Computed values

crystal  symmetry  functional  result
MgZnSi2O6  C2/c  r2SCAN meta-GGA  46 component of the elastic stiffness tensor in Voigt notation 9.8 GPa
La3Pd5Si  Imma  r2SCAN meta-GGA  11 component of the elastic stiffness tensor in Voigt notation 118 GPa; 12 component of the elastic stiffness tensor in Voigt notation 74.2 GPa; 13 component of the elastic stiffness tensor in Voigt notation 73.4 GPa; 22 component of the elastic stiffness tensor in Voigt notation 130 GPa; 23 component of the elastic stiffness tensor in Voigt notation 78.0 GPa; 33 component of the elastic stiffness tensor in Voigt notation 123 GPa
K3PuO4(OH)2·2H2O  P21/c  r2SCAN meta-GGA  46 component of the elastic stiffness tensor in Voigt notation -2.0 GPa
NdCu2In  Fm-3m  r2SCAN meta-GGA  11 component of the elastic stiffness tensor in Voigt notation 138 GPa; 12 component of the elastic stiffness tensor in Voigt notation 61.4 GPa; 44 component of the elastic stiffness tensor in Voigt notation 31.8 GPa